DFT results

Calculations on As substituting for P in RbPS3 (Immm) (1 in 8) with HSE06 yield a calculated widest DOS gap near the Fermi level E_F of 2.655 eV and a calculated E_LUMO − E_HOMO of 2.655 eV. Calculations on neutral interstitial Cu in monoclinic Hg2CdS2Se (C2, no. 5) (calculated in a cell of 24 atoms) with HSE06+D3(BJ) yield a calculated widest DOS gap near the Fermi level E_F of 0.984 eV and a calculated E_LUMO − E_HOMO of 0.000 eV. Calculations on the neutral Cu self-interstitial in triclinic CuCa2SrF8 (P-1, no. 2) (calculated in a cell of 36 atoms) with HSE06 yield a calculated widest DOS gap near the Fermi level E_F of 2.615 eV, a calculated E_LUMO − E_HOMO of 0.441 eV, a net μ_spin per cell of 2 μB and a largest local spin magnetic moment μ_spin of 0.654 μB. With r2SCAN, we obtain for substitutional Be on the Ga site (site 2 of 3) in monoclinic Ga5InPAs5 (P2, no. 3) (substituted fraction x = 1/10) a calculated widest DOS gap near the Fermi level E_F of 1.126 eV and a calculated E_LUMO − E_HOMO of 0.000 eV. Calculations on Ga substituting for Al in In2AlBP4 (Amm2) (1 in 4) with r2SCAN yield a calculated widest DOS gap near the Fermi level E_F of 0.539 eV and a calculated E_LUMO − E_HOMO of 0.539 eV. Calculations on substitutional Ti on the vanadium site in palmierite-type V2Sr3O8 (substituted fraction x = 1/4) with vdW-DF (remark: doubtful: the run may have ended in a false, metastable or unconverged electronic or spin state) yield a calculated widest DOS gap near the Fermi level E_F of 3.477 eV. As measured, undoped V2Sr3O8 (rhombohedral, R-3m) has an optical gap of 3.85 eV (fundamental absorption boundary, optical absorption). Calculations on substitutional Cl on the O site (site 5 of 7) in β-V2BaP4O14 (substituted fraction x = 1/28) with r2SCANh yield a calculated widest DOS gap near the Fermi level E_F of 1.165 eV, a calculated E_LUMO − E_HOMO of 0.299 eV, a net μ_spin per cell of 9 μB and a largest local spin magnetic moment μ_spin of 1.979 μB. With PBEsol, we obtain for monoclinic Pb6S2SeTe3 (C2/m, no. 12) a calculated widest DOS gap near the Fermi level E_F of 0.404 eV and a calculated E_LUMO − E_HOMO of 0.404 eV.